Relaxed structures from a DFT study of B on C's site at the intrinsic stacking fault on (111) in C (Fd-3m)

They can include metastable forms, forms that only their symmetry keeps from distorting, and reference structures, such as a clean host or a free molecule. Many lattices were held, and may come from another functional. Learned potentials proposed many of the starting structures, and made any amorphous part.

A periodic cell with the fault and a point defect at one site (1 B and 263 C atoms), relaxed in r2SCAN:
264
Lattice="7.5537 -4.3611 0 0 8.7223 0 0 0 22.6721" pbc="T T T"
C 3.778 -2.181 1.513
C 6.296 -2.181 1.513
C 0.001 0 1.513
C 2.519 0 1.513
C 5.037 0 1.513
C 1.26 2.18 1.513
C 3.778 2.18 1.513
C 6.296 2.18 1.513
C 0.001 4.361 1.513
C 2.519 4.361 1.513
C 5.037 4.361 1.513
C 1.26 6.541 1.513
C 5.037 -2.908 2.027
C 1.26 -0.727 2.027
C 3.778 -0.727 2.027
C 6.296 -0.727 2.027
C 0.001 1.453 2.027
C 2.519 1.453 2.027
C 5.037 1.453 2.027
C 1.26 3.634 2.027
C 3.778 3.634 2.027
C 6.296 3.634 2.027
C 0.001 5.814 2.027
C 2.519 5.814 2.027
C 5.037 -2.908 3.568
C 1.26 -0.727 3.568
C 3.778 -0.727 3.568
C 6.296 -0.727 3.568
C 0.001 1.453 3.568
C 2.519 1.453 3.568
C 5.037 1.453 3.568
C 1.26 3.634 3.568
C 3.778 3.634 3.568
C 6.296 3.634 3.568
C 0.001 5.814 3.568
C 2.519 5.814 3.568
C 6.296 -3.635 4.082
C 2.519 -1.454 4.082
C 5.036 -1.454 4.082
C 1.26 0.726 4.083
C 3.778 0.727 4.082
C 6.296 0.726 4.083
C 0.001 2.907 4.082
C 2.519 2.907 4.082
C 5.037 2.907 4.082
C 1.26 5.087 4.082
C 3.778 5.088 4.083
C 0.001 7.268 4.082
C 6.296 -3.634 5.624
C 2.519 -1.455 5.624
C 5.036 -1.454 5.623
C 1.26 0.726 5.624
C 3.778 0.727 5.624
C 6.296 0.727 5.625
C 0.001 2.907 5.624
C 2.519 2.907 5.624
C 5.038 2.907 5.623
C 1.26 5.087 5.623
C 3.778 5.088 5.625
C 0.001 7.268 5.623
C 3.778 -2.181 6.139
C 6.294 -2.18 6.137
C 0.001 -0.001 6.138
C 2.52 -0.001 6.138
C 5.037 0 6.139
C 1.26 2.181 6.138
C 3.78 2.181 6.137
C 6.296 2.18 6.139
C 0.001 4.361 6.139
C 2.519 4.36 6.139
C 5.037 4.361 6.139
C 1.26 6.539 6.137
C 3.778 -2.181 7.681
C 6.294 -2.18 7.676
C 0.001 -0.001 7.678
C 2.52 -0.001 7.678
C 5.037 0 7.681
C 1.26 2.181 7.679
C 3.78 2.181 7.676
C 6.296 2.18 7.681
C 0.001 4.36 7.681
C 2.519 4.36 7.681
C 5.037 4.361 7.681
C 1.26 6.539 7.676
C 5.037 -2.907 8.196
C 7.55 -2.905 8.191
C 3.777 -0.727 8.198
C 6.295 -0.727 8.196
C 2.524 1.456 8.191
C 5.037 1.454 8.196
C 1.26 3.633 8.198
C 3.779 3.634 8.196
C 6.297 3.634 8.198
C 0.002 5.814 8.196
C 2.519 5.814 8.196
C 1.26 7.989 8.19
C 5.038 -2.908 9.736
C 1.26 -0.725 9.723
C 3.776 -0.726 9.739
C 6.296 -0.728 9.736
C 0.003 1.452 9.723
C 2.517 1.452 9.723
C 5.036 1.453 9.736
C 1.26 3.632 9.739
C 3.778 3.633 9.736
C 6.298 3.635 9.739
C 0.002 5.815 9.736
C 2.519 5.815 9.736
C 1.26 0.726 10.221
C 6.298 -3.632 10.259
C 5.036 -1.453 10.258
C 3.776 0.729 10.258
C 6.296 0.727 10.257
C 0 2.904 10.259
C 2.52 2.904 10.259
C 5.038 2.908 10.258
C 1.26 5.086 10.258
C 3.778 5.088 10.257
C 0.005 7.269 10.258
C 2.516 7.269 10.258
C 6.29 -3.627 11.822
C 5.034 -1.452 11.819
C 7.545 -1.453 11.822
B 1.26 0.727 11.81
C 3.783 0.734 11.822
C 6.296 0.726 11.818
C 2.528 2.908 11.822
C 5.04 2.909 11.819
C 1.26 5.084 11.819
C 3.778 5.088 11.818
C 0.005 7.26 11.822
C 2.515 7.26 11.822
C 3.775 -0.725 12.344
C 6.291 -0.721 12.343
C 7.551 1.447 12.343
C 5.045 1.454 12.343
C 1.26 3.631 12.344
C 3.782 3.641 12.343
C 6.299 3.636 12.344
C 2.523 5.808 12.343
C 5.029 5.815 12.343
C 7.521 -2.888 12.362
C 2.552 1.473 12.361
C 1.26 7.957 12.361
C 5.034 -2.907 13.904
C 7.545 -2.902 13.905
C 3.776 -0.726 13.904
C 6.294 -0.725 13.904
C 2.528 1.459 13.905
C 5.039 1.454 13.904
C 1.26 3.632 13.904
C 3.779 3.636 13.904
C 6.297 3.635 13.904
C 0 5.813 13.904
C 2.519 5.813 13.904
C 1.26 7.985 13.905
C 6.294 -3.633 14.429
C 5.035 -1.453 14.425
C 7.553 -1.453 14.429
C 1.26 0.727 14.424
C 3.779 0.728 14.429
C 6.295 0.727 14.427
C 2.52 2.908 14.429
C 5.038 2.908 14.425
C 1.26 5.087 14.425
C 3.778 5.088 14.426
C 0.001 7.267 14.429
C 2.519 7.267 14.429
C 2.52 -1.455 15.966
C 5.037 -1.454 15.965
C 1.26 0.727 15.961
C 3.779 0.726 15.965
C 6.296 0.727 15.965
C 0.001 2.909 15.966
C 2.519 2.909 15.965
C 5.037 2.907 15.964
C 1.26 5.088 15.965
C 3.778 5.088 15.965
C 6.294 5.087 15.966
C 0 7.267 15.965
C 3.778 -2.181 16.481
C 6.296 -2.181 16.48
C 0.001 0 16.48
C 2.519 0 16.48
C 5.037 0 16.481
C 1.26 2.181 16.48
C 3.778 2.181 16.48
C 6.295 2.18 16.481
C 0.001 4.362 16.481
C 2.519 4.361 16.481
C 5.036 4.361 16.481
C 1.26 6.542 16.48
C 3.778 -2.181 18.021
C 6.296 -2.181 18.021
C 0.001 0 18.02
C 2.519 0 18.02
C 5.037 0 18.021
C 1.26 2.181 18.02
C 3.778 2.181 18.021
C 6.295 2.18 18.021
C 0.001 4.362 18.021
C 2.519 4.361 18.021
C 5.036 4.361 18.021
C 1.26 6.542 18.021
C 5.037 -2.908 18.535
C 1.26 -0.727 18.534
C 3.778 -0.727 18.535
C 6.296 -0.727 18.535
C 0.001 1.453 18.534
C 2.519 1.454 18.535
C 5.037 1.454 18.535
C 1.26 3.634 18.535
C 3.777 3.634 18.535
C 6.295 3.634 18.535
C 0.001 5.815 18.535
C 2.519 5.815 18.535
C 5.037 -2.907 20.076
C 1.26 -0.727 20.075
C 3.778 -0.727 20.076
C 6.296 -0.727 20.076
C 0.001 1.453 20.075
C 2.519 1.454 20.075
C 5.037 1.454 20.076
C 1.26 3.634 20.076
C 3.778 3.634 20.076
C 6.296 3.634 20.076
C 0.001 5.815 20.076
C 2.519 5.815 20.076
C 6.296 -3.634 20.589
C 2.519 -1.454 20.589
C 5.037 -1.454 20.589
C 1.26 0.727 20.589
C 3.778 0.727 20.589
C 6.296 0.727 20.589
C 0.001 2.907 20.589
C 2.519 2.907 20.589
C 5.037 2.907 20.589
C 1.26 5.088 20.589
C 3.778 5.088 20.589
C 0.001 7.269 20.589
C 6.296 -3.634 22.13
C 2.519 -1.454 22.13
C 5.037 -1.454 22.13
C 1.26 0.727 22.13
C 3.778 0.727 22.13
C 6.296 0.727 22.13
C 0.001 2.907 22.13
C 2.519 2.907 22.13
C 5.037 2.907 22.13
C 1.26 5.088 22.13
C 3.778 5.088 22.13
C 0.001 7.268 22.13
C 3.778 -2.181 22.644
C 6.296 -2.181 22.644
C 0.001 0 22.644
C 2.519 0 22.644
C 5.037 0 22.644
C 1.26 2.18 22.644
C 3.778 2.18 22.644
C 6.296 2.181 22.644
C 0.001 4.361 22.644
C 2.519 4.361 22.644
C 5.037 4.361 22.644
C 1.26 6.542 22.644

A periodic cell with the fault and a point defect at one site (1 B and 263 C atoms), relaxed in r2SCAN:
264
Lattice="7.5537 -4.3611 0 0 8.7223 0 0 0 22.6721" pbc="T T T"
C 3.777 -2.18 1.513
C 6.295 -2.18 1.513
C 0.001 0 1.513
C 2.518 0 1.513
C 5.036 0 1.513
C 1.26 2.181 1.513
C 3.777 2.181 1.513
C 6.295 2.181 1.513
C 0.001 4.361 1.513
C 2.519 4.361 1.513
C 5.036 4.361 1.513
C 1.26 6.542 1.513
C 5.036 -2.907 2.027
C 1.26 -0.727 2.027
C 3.777 -0.726 2.026
C 6.295 -0.727 2.027
C 0.001 1.454 2.027
C 2.518 1.454 2.027
C 5.036 1.454 2.027
C 1.26 3.634 2.026
C 3.777 3.635 2.027
C 6.295 3.635 2.026
C 0.001 5.815 2.027
C 2.519 5.815 2.027
C 5.036 -2.907 3.568
C 1.26 -0.727 3.569
C 3.777 -0.726 3.567
C 6.295 -0.726 3.568
C 0.001 1.454 3.568
C 2.518 1.454 3.568
C 5.036 1.454 3.568
C 1.259 3.634 3.567
C 3.778 3.635 3.568
C 6.296 3.635 3.567
C 0.001 5.815 3.568
C 2.518 5.815 3.568
C 6.295 -3.634 4.082
C 2.519 -1.453 4.083
C 5.036 -1.453 4.081
C 1.26 0.727 4.084
C 3.777 0.727 4.082
C 6.295 0.727 4.083
C 0.001 2.908 4.083
C 2.518 2.908 4.082
C 5.037 2.908 4.082
C 1.26 5.087 4.082
C 3.778 5.088 4.083
C 0.001 7.269 4.082
C 6.295 -3.634 5.623
C 2.518 -1.454 5.624
C 5.035 -1.453 5.622
C 1.26 0.727 5.626
C 3.778 0.728 5.623
C 6.295 0.727 5.624
C 0 2.908 5.624
C 2.519 2.908 5.623
C 5.038 2.909 5.622
C 1.259 5.086 5.622
C 3.777 5.088 5.624
C 0.001 7.268 5.623
C 3.777 -2.18 6.139
C 6.292 -2.179 6.136
C 0.001 0 6.141
C 2.519 0 6.141
C 5.036 0.001 6.139
C 1.26 2.181 6.141
C 3.781 2.183 6.136
C 6.296 2.181 6.139
C 0 4.361 6.139
C 2.519 4.361 6.139
C 5.037 4.362 6.139
C 1.26 6.538 6.136
C 3.776 -2.18 7.68
C 6.292 -2.178 7.672
C 0.001 0 7.682
C 2.518 0 7.682
C 5.036 0.001 7.68
C 1.26 2.18 7.682
C 3.781 2.183 7.672
C 6.296 2.181 7.68
C 0 4.36 7.68
C 2.519 4.36 7.68
C 5.037 4.362 7.68
C 1.26 6.537 7.672
C 5.035 -2.906 8.196
C 7.545 -2.902 8.197
C 3.776 -0.726 8.198
C 6.294 -0.726 8.196
C 2.528 1.459 8.197
C 5.038 1.455 8.196
C 1.26 3.633 8.198
C 3.779 3.635 8.196
C 6.297 3.635 8.198
C 0.001 5.813 8.196
C 2.518 5.813 8.196
C 1.26 7.984 8.197
C 7.523 -2.889 9.72
C 3.774 -0.725 9.737
C 6.291 -0.721 9.736
C 7.552 1.447 9.737
C 2.55 1.472 9.72
C 5.043 1.455 9.736
C 1.26 3.631 9.737
C 3.782 3.64 9.736
C 6.299 3.636 9.737
C 2.521 5.808 9.736
C 5.03 5.816 9.736
C 1.26 7.959 9.72
C 6.29 -3.627 10.255
C 5.034 -1.452 10.257
C 7.545 -1.453 10.255
B 1.26 0.727 10.264
C 3.783 0.735 10.254
C 6.295 0.727 10.257
C 2.528 2.908 10.255
C 5.039 2.909 10.258
C 1.26 5.085 10.257
C 3.778 5.088 10.257
C 0.005 7.26 10.255
C 2.515 7.26 10.255
C 6.298 -3.632 11.818
C 2.515 -1.453 11.818
C 5.036 -1.453 11.818
C 3.775 0.729 11.818
C 6.296 0.727 11.818
C 0 2.904 11.818
C 2.52 2.904 11.818
C 5.038 2.908 11.818
C 1.26 5.087 11.818
C 3.778 5.088 11.818
C 0.004 7.269 11.818
C 1.26 0.727 11.852
C 5.037 -2.908 12.344
C 3.776 -0.726 12.342
C 6.296 -0.727 12.344
C 5.036 1.453 12.344
C 1.26 3.633 12.342
C 3.777 3.634 12.344
C 6.297 3.635 12.342
C 0.001 5.815 12.344
C 2.519 5.815 12.344
C 1.26 -0.724 12.357
C 0.004 1.452 12.357
C 2.516 1.452 12.357
C 5.036 -2.907 13.906
C 7.55 -2.905 13.912
C 3.777 -0.726 13.905
C 6.295 -0.727 13.906
C 2.523 1.456 13.912
C 5.037 1.454 13.906
C 1.26 3.633 13.905
C 3.778 3.634 13.906
C 6.296 3.635 13.905
C 0.001 5.814 13.906
C 2.519 5.814 13.906
C 1.26 7.99 13.912
C 6.294 -3.634 14.428
C 5.036 -1.454 14.425
C 1.26 0.727 14.431
C 3.778 0.727 14.429
C 6.296 0.727 14.426
C 0 2.908 14.429
C 2.519 2.908 14.428
C 5.037 2.907 14.425
C 1.26 5.087 14.425
C 3.778 5.088 14.426
C 0.001 7.267 14.429
C 2.519 7.267 14.428
C 2.52 -1.455 15.967
C 5.036 -1.454 15.965
C 1.26 0.727 15.967
C 3.779 0.726 15.967
C 6.296 0.727 15.966
C 0.001 2.908 15.967
C 2.519 2.908 15.967
C 5.037 2.907 15.965
C 1.26 5.088 15.965
C 3.778 5.088 15.966
C 6.294 5.087 15.966
C 0 7.268 15.967
C 3.778 -2.181 16.481
C 6.295 -2.181 16.48
C 0 0 16.481
C 2.519 0 16.481
C 5.037 -0.001 16.481
C 1.26 2.181 16.481
C 3.778 2.18 16.481
C 6.295 2.18 16.481
C 0.001 4.361 16.481
C 2.519 4.361 16.481
C 5.036 4.361 16.481
C 1.26 6.541 16.481
C 3.778 -2.181 18.021
C 6.295 -2.181 18.021
C 0 0 18.021
C 2.519 0 18.021
C 5.037 0 18.021
C 1.26 2.181 18.021
C 3.778 2.18 18.021
C 6.295 2.18 18.021
C 0.001 4.361 18.022
C 2.518 4.361 18.021
C 5.036 4.361 18.022
C 1.26 6.542 18.021
C 5.037 -2.908 18.535
C 1.26 -0.727 18.535
C 3.778 -0.727 18.535
C 6.296 -0.727 18.535
C 0.001 1.453 18.535
C 2.519 1.454 18.535
C 5.036 1.453 18.535
C 1.26 3.634 18.535
C 3.777 3.634 18.535
C 6.295 3.634 18.535
C 0.001 5.815 18.535
C 2.519 5.815 18.535
C 5.036 -2.907 20.076
C 1.259 -0.727 20.076
C 3.777 -0.727 20.076
C 6.295 -0.727 20.076
C 0 1.454 20.076
C 2.518 1.454 20.076
C 5.036 1.454 20.076
C 1.259 3.634 20.076
C 3.777 3.634 20.076
C 6.295 3.634 20.076
C 0 5.815 20.076
C 2.518 5.815 20.076
C 6.295 -3.634 20.589
C 2.518 -1.454 20.589
C 5.036 -1.454 20.589
C 1.259 0.727 20.589
C 3.777 0.727 20.589
C 6.295 0.727 20.589
C 0 2.907 20.589
C 2.518 2.907 20.589
C 5.036 2.907 20.589
C 1.259 5.088 20.589
C 3.777 5.088 20.589
C 0 7.269 20.589
C 6.295 -3.634 22.13
C 2.518 -1.454 22.13
C 5.036 -1.454 22.13
C 1.259 0.727 22.13
C 3.777 0.727 22.13
C 6.295 0.727 22.13
C 0.001 2.907 22.13
C 2.518 2.907 22.13
C 5.036 2.907 22.13
C 1.26 5.088 22.13
C 3.777 5.088 22.13
C 0.001 7.269 22.13
C 3.777 -2.18 22.644
C 6.295 -2.181 22.644
C 0.001 0 22.644
C 2.518 0 22.644
C 5.036 0 22.644
C 1.26 2.18 22.644
C 3.777 2.181 22.644
C 6.295 2.181 22.644
C 0.001 4.361 22.644
C 2.519 4.361 22.644
C 5.036 4.361 22.644
C 1.26 6.542 22.644

A periodic cell with the fault and a point defect at one site (1 B and 263 C atoms), relaxed in r2SCAN:
264
Lattice="7.5537 -4.3611 0 0 8.7223 0 0 0 22.6721" pbc="T T T"
C 3.777 -2.181 1.512
C 6.295 -2.181 1.512
C 0.001 0 1.512
C 2.518 0 1.513
C 5.036 0 1.512
C 1.259 2.18 1.512
C 3.777 2.181 1.512
C 6.295 2.181 1.512
C 0 4.361 1.512
C 2.518 4.361 1.512
C 5.037 4.361 1.512
C 1.259 6.541 1.512
C 5.036 -2.907 2.026
C 1.259 -0.727 2.026
C 3.777 -0.727 2.026
C 6.295 -0.727 2.026
C 0 1.454 2.026
C 2.518 1.454 2.027
C 5.036 1.454 2.026
C 1.259 3.634 2.026
C 3.777 3.634 2.026
C 6.296 3.634 2.026
C 0.001 5.815 2.027
C 2.518 5.814 2.026
C 5.036 -2.907 3.568
C 1.26 -0.727 3.567
C 3.778 -0.727 3.567
C 6.295 -0.726 3.567
C 0 1.454 3.567
C 2.518 1.454 3.568
C 5.037 1.454 3.567
C 1.259 3.635 3.567
C 3.778 3.635 3.567
C 6.296 3.635 3.567
C 0.001 5.815 3.568
C 2.518 5.814 3.567
C 6.295 -3.634 4.082
C 5.036 -1.454 4.082
C 7.553 -1.453 4.08
C 1.259 0.726 4.082
C 3.778 0.727 4.082
C 6.295 0.727 4.082
C 2.518 2.908 4.082
C 5.038 2.909 4.08
C 1.259 5.088 4.082
C 3.777 5.088 4.082
C 0.001 7.269 4.082
C 2.519 7.267 4.08
C 6.295 -3.634 5.624
C 5.036 -1.453 5.624
C 7.553 -1.453 5.62
C 1.259 0.727 5.622
C 3.778 0.727 5.622
C 6.295 0.727 5.624
C 2.518 2.908 5.622
C 5.038 2.909 5.62
C 1.259 5.088 5.624
C 3.777 5.088 5.624
C 0.001 7.269 5.624
C 2.518 7.267 5.62
C 3.777 -2.18 6.139
C 6.295 -2.18 6.139
C 0 0 6.14
C 2.519 -0.006 6.134
C 5.037 0 6.14
C 1.254 2.184 6.134
C 3.783 2.184 6.134
C 6.295 2.181 6.139
C 0 4.361 6.139
C 2.518 4.362 6.14
C 5.036 4.361 6.139
C 1.26 6.542 6.139
C 3.777 -2.179 7.681
C 6.297 -2.181 7.681
C 0.001 0 7.682
C 2.518 0.003 7.669
C 5.036 0.001 7.682
C 1.262 2.179 7.669
C 3.775 2.18 7.669
C 6.294 2.18 7.681
C 0.002 4.361 7.681
C 2.518 4.361 7.682
C 5.035 4.361 7.681
C 1.26 6.544 7.681
C 5.036 -2.907 8.197
C 1.26 -0.724 8.199
C 3.777 -0.724 8.199
C 6.297 -0.728 8.198
C 0.003 1.453 8.199
C 2.518 1.454 8.161
C 5.034 1.453 8.199
C 1.261 3.633 8.199
C 3.776 3.633 8.199
C 6.294 3.634 8.198
C 0.001 5.815 8.197
C 2.518 5.817 8.199
C 5.036 -2.907 9.737
C 7.549 -2.914 9.741
C 3.786 -0.728 9.741
C 6.298 -0.728 9.738
C 5.042 1.447 9.741
B 2.518 1.454 9.731
C 1.263 3.642 9.741
C 3.774 3.642 9.741
C 6.293 3.633 9.738
C 0 5.815 9.737
C 2.518 5.818 9.738
C 1.251 7.994 9.741
C 2.518 -1.45 10.26
C 5.04 -1.46 10.258
C 1.226 0.708 10.277
C 3.811 0.708 10.277
C 6.303 0.727 10.258
C 0.003 2.906 10.26
C 2.518 2.946 10.277
C 5.033 2.906 10.26
C 7.55 2.901 10.258
C 1.256 5.095 10.258
C 3.781 5.095 10.258
C 6.287 5.088 10.258
C 2.518 -1.452 11.82
C 5.037 -1.455 11.819
C 1.25 0.722 11.82
C 3.786 0.722 11.82
C 6.297 0.727 11.819
C 0.002 2.907 11.82
C 2.518 2.918 11.82
C 5.034 2.907 11.82
C 7.553 2.906 11.819
C 1.258 5.09 11.819
C 3.778 5.09 11.819
C 6.293 5.088 11.819
C 5.036 -2.907 12.345
C 7.553 -2.908 12.348
C 3.779 -0.727 12.348
C 6.296 -0.727 12.344
C 2.518 1.454 12.344
C 5.038 1.453 12.349
C 1.26 3.636 12.348
C 3.777 3.636 12.348
C 6.294 3.634 12.344
C 0 5.815 12.346
C 2.518 5.816 12.344
C 1.258 7.995 12.349
C 5.036 -2.907 13.906
C 7.553 -2.907 13.907
C 3.777 -0.728 13.907
C 6.295 -0.727 13.906
C 2.518 1.454 13.903
C 5.037 1.454 13.907
C 1.258 3.635 13.907
C 3.778 3.635 13.907
C 6.295 3.634 13.906
C 0 5.815 13.907
C 2.518 5.814 13.906
C 1.259 7.994 13.907
C 6.295 -3.634 14.427
C 2.518 -1.454 14.427
C 5.036 -1.454 14.427
C 1.259 0.727 14.426
C 3.777 0.727 14.426
C 6.295 0.727 14.427
C 0 2.908 14.427
C 2.518 2.907 14.426
C 5.036 2.908 14.427
C 1.259 5.088 14.427
C 3.777 5.088 14.427
C 0 7.268 14.427
C 6.295 -3.635 15.965
C 2.518 -1.454 15.966
C 5.036 -1.454 15.965
C 1.259 0.727 15.965
C 3.777 0.727 15.965
C 6.295 0.726 15.966
C 0 2.907 15.966
C 2.518 2.907 15.965
C 5.036 2.907 15.966
C 1.259 5.088 15.966
C 3.777 5.088 15.965
C 0 7.268 15.966
C 3.777 -2.181 16.48
C 6.295 -2.181 16.48
C 0 0 16.48
C 2.518 0 16.48
C 5.036 0 16.48
C 1.259 2.18 16.48
C 3.777 2.18 16.48
C 6.295 2.18 16.48
C 0 4.361 16.48
C 2.518 4.361 16.48
C 5.036 4.361 16.48
C 1.259 6.542 16.48
C 3.777 -2.181 18.021
C 6.295 -2.181 18.021
C 0 0 18.02
C 2.518 0 18.02
C 5.036 0 18.02
C 1.259 2.18 18.02
C 3.777 2.18 18.02
C 6.295 2.18 18.021
C 0 4.361 18.021
C 2.518 4.361 18.02
C 5.036 4.361 18.021
C 1.259 6.541 18.021
C 5.036 -2.908 18.534
C 1.259 -0.727 18.534
C 3.777 -0.727 18.534
C 6.295 -0.727 18.534
C 0 1.453 18.534
C 2.518 1.453 18.534
C 5.036 1.453 18.534
C 1.259 3.634 18.534
C 3.777 3.634 18.534
C 6.295 3.634 18.535
C 0 5.815 18.535
C 2.518 5.815 18.534
C 5.036 -2.908 20.075
C 1.259 -0.727 20.075
C 3.777 -0.727 20.075
C 6.295 -0.727 20.075
C 0 1.453 20.075
C 2.518 1.453 20.075
C 5.036 1.453 20.075
C 1.259 3.634 20.075
C 3.777 3.634 20.075
C 6.295 3.634 20.075
C 0 5.815 20.075
C 2.518 5.814 20.075
C 6.295 -3.634 20.589
C 2.518 -1.454 20.589
C 5.036 -1.454 20.589
C 1.259 0.727 20.589
C 3.777 0.727 20.589
C 6.295 0.727 20.589
C 0 2.907 20.589
C 2.518 2.907 20.589
C 5.036 2.907 20.589
C 1.259 5.088 20.589
C 3.777 5.088 20.589
C 0 7.268 20.589
C 6.295 -3.635 22.129
C 2.518 -1.454 22.13
C 5.036 -1.454 22.129
C 1.259 0.726 22.13
C 3.777 0.727 22.13
C 6.295 0.727 22.13
C 0 2.907 22.13
C 2.518 2.907 22.13
C 5.036 2.907 22.13
C 1.259 5.088 22.13
C 3.777 5.088 22.13
C 0 7.268 22.129
C 3.777 -2.181 22.643
C 6.295 -2.181 22.643
C 0 0 22.643
C 2.518 0 22.643
C 5.036 0 22.643
C 1.259 2.18 22.643
C 3.777 2.18 22.643
C 6.295 2.18 22.643
C 0 4.361 22.643
C 2.518 4.361 22.643
C 5.036 4.361 22.643
C 1.259 6.541 22.643
